{"compound": "Au2GaInO4", "space_group": "#58", "method": "PET-MAD-S 1.6+D3(BJ) (machine-learned potential)", "Hill-averaged shear modulus GH [GPa]": 41.84, "E_VRH [GPa]": 115.0, "polycrystalline Poisson's ratio ν (Hill average)": 0.374, "longitudinal wave speed cL in a polycrystal [km/s]": 4.533, "speed of sound (shear waves, polycrystal) [km/s]": 2.034, "elastic Debye temperature θD [K]": 289.1}
{"compound": "Cu2MgSr", "space_group": "#160", "method": "SevenNet-l3i5 (machine-learned potential)", "Hill-averaged shear modulus GH [GPa]": 14.51, "E_VRH [GPa]": 38.24, "second-order elastic constant C11 [GPa]": 67.91, "second-order elastic constant C12 [GPa]": 29.07, "second-order elastic constant C13 [GPa]": 19.47, "second-order elastic constant C33 [GPa]": 49.58}